DFT results

Calculations on orthorhombic CaLaNiCu (#38) (-1.5% [001] uniaxial strain) with PBEsol yield a D(E) averaged from about 0.2 eV below to about 0.2 eV above EF of 0.738 states/eV per atom, a mean Fermi speed of 3.539 10⁵ m/s, an elastic strain energy of 0.651 meV atom⁻¹ and a uniaxial normal stress (compression negative) of -0.640 GPa. Calculations on cubic Hf2Ru6B (#225) with HSE12 yield a D(E) averaged from about 0.2 eV below to about 0.2 eV above EF of 0.757 states/eV per atom. Calculations on tetragonal MoPdNi2Ge2 (#99) with rev-vdW-DF2 (remark: doubtful: it includes the strain energy of another functional's geometry) yield a ΔEf of -0.2 eV per atom. Calculations on cubic Mg4SiGeO8 (#216) with r2SCAN+D3(BJ)-ATM yield a lowest ω_opt(Γ) (< 0 if imaginary) of 209.6 cm⁻¹, a mean electronic dielectric constant ε∞ of 3.025, a mean long-wavelength refractive index of 1.739 and a ne − no of 0.000.